DFT results

At the PBEsol on r2SCAN+rVV10 geometries level, a free-standing (101) film of 6 cation layers cut from tetragonal (P42/nmc) Hf0.5Zr0.5O2 (indexed on a 3.6 × 3.6 × 5.2 Å cell, Hf and Zr in alternate planes, bare, doped with 2 Nd for Hf and 1 O vacancy per 45 Å² cell, dopants in the outermost cation layer) (remark: the same calculation in r2SCAN+rVV10 missed its lab check; the doped film is only metastable; includes the doped film's leaving its phase with the dopants in the middle) shows a dopant segregation energy referenced to the mid-film site, negative when segregation is favored of -0.513 eV per Nd.